{"compound": "In2Nb6Ti", "space_group": "#12", "method": "r2SCAN", "Ti 3d partial density of states at the Fermi level per eV per Ti atom": 1.06, "Nb 4d partial density of states at the Fermi level per eV per Nb atom": 0.75, "In 5s partial density of states at the Fermi level per eV per In atom": 0.053, "In 5p partial density of states at the Fermi level per eV per In atom": 0.32}
{"compound": "ScCa4Te5", "space_group": "#139", "method": "r2SCAN+rVV10", "imaginary part of the dielectric constant due to interband transitions at 3 eV": 4.3, "imaginary part of the dielectric constant due to interband transitions at 5 eV": 7.6}
{"compound": "Ba2RuO2Se2", "space_group": "C2/m", "method": "r2SCAN", "nearest-neighbour Ru–O distance [Å]": 1.93, "nearest-neighbour Ba–O distance [Å]": 2.55, "nearest-neighbour Ru–Se distance [Å]": 2.64}
{"compound": "α-VO(TeO3)", "space_group": "P21/c", "method": "r2SCAN+U", "Pugh's ratio B/G": 1.50, "longitudinal elastic wave velocity (vl) [km s⁻¹]": 5.32, "sound velocity vT (shear mode) [km s⁻¹]": 3.16, "mean acoustic wave velocity [km s⁻¹]": 3.50, "θD [K]": 445, "theoretical minimum κL [W m⁻¹ K⁻¹]": 1.2}
{"compound": "V6Ni16Si7", "space_group": "Fm-3m", "method": "r2SCAN", "average partial charge on vanadium by Bader partitioning [e]": 1.08, "average partial charge on nickel by Bader partitioning [e]": -0.59, "average partial charge on silicon by Bader partitioning [e]": 0.42}
{"compound": "VCsP2O7", "space_group": "#14", "method": "r2SCAN+U", "electron effective mass mn* (density of states) [mₑ]": 5.7, "effective DOS Nc (T = 300 K) [per cm³]": 3.4e+20, "splitting between the lowest CB and the next like-spin CB [eV]": 0.00, "spin splitting between the conduction band edges [eV]": 1.28, "effective mass of a hole (m*h) [mₑ]": 24, "hole DOS mass mdh [mₑ]": 12}
{"compound": "AlMoHf2", "space_group": "#123", "method": "r2SCAN", "principal EFG component Vzz at the Hf site [×10²¹ V/m²]": 3.27, "ηQ(Hf)": 0.00, "Hf NQCC (absolute value) [MHz]": 267, "highest ν_NQR(Hf) [MHz]": 57.2, "principal EFG component Vzz at the Mo site [×10²¹ V/m²]": 7.74, "ηQ(Mo)": 0.00}
{"compound": "MgNaCsI4", "space_group": "#11", "method": "r2SCAN+rVV10", "Na NQCC (absolute value) [MHz]": 1.55, "highest ν_NQR(Na) [MHz]": 0.804, "principal EFG component Vzz at the Mg site [×10²¹ V/m²]": 0.47, "ηQ(Mg)": 0.63, "Mg NQCC (absolute value) [MHz]": 2.26, "highest ν_NQR(Mg) [MHz]": 0.636}
{"compound": "Pd4Cu3Ge2", "space_group": "C2/m", "method": "r2SCAN", "K0 [GPa]": 165}
{"compound": "Al2MnI6Br2", "space_group": "#12", "method": "r2SCAN+U+rVV10 shifted to the HSE06 gap", "energy at which direct absorption first reaches 1 per micrometre [eV]": 4.19, "theoretical E_onset − Eg [eV]": 0.38, "energy at which direct absorption first reaches 10 per micrometre [eV]": 4.65, "absorption coefficient at 589 nm from direct transitions [per μm]": 0.00, "photovoltaic efficiency limit of a 0.5 μm film from direct optical transitions [%]": 0.0}
{"compound": "Zn2AuCaGe", "space_group": "#107", "method": "r2SCAN", "V/N [Å³/atom]": 19.3}
{"compound": "Pu2LaNa3S6", "space_group": "#12", "method": "r2SCAN", "formation energy per atom [eV/atom]": -2.00}
{"compound": "CuNi14Co", "space_group": "#38", "method": "r2SCAN", "ρ × λ (worst axis) [×10⁻¹⁶ Ω m²]": 9.28, "degree of spin polarization of the current [%]": 65}
{"compound": "CrMn3P6Te2O24", "space_group": "#1", "method": "r2SCAN+U", "K0 [GPa]": 42}
{"compound": "Ta3SbS8", "space_group": "#186", "method": "r2SCAN", "Sb NQCC (absolute value) [MHz]": 42.0, "highest ν_NQR(Sb) [MHz]": 12.6}
{"compound": "C12H24Ca2CoN6O24", "space_group": "#2", "method": "r2SCAN+U+rVV10", "K0 [GPa]": 27}